Within LAK on r2SCAN geometries, the 102 O atoms in amorphous In-Zn-O with In:Zn = 5:1 (pristine, quenched model 5) (remark: such values missed their lab check; a learned potential made the glass) is found to have a mean absolute ¹⁷O NQCC (C_Q) over all O nuclei of 2.72 MHz, a mean abs(C_Q) of ¹⁷O (28 sites, O–metal CN = 3) of 4.11 MHz and a mean abs(C_Q) of ¹⁷O (73 sites, O–metal CN = 4) of 2.21 MHz.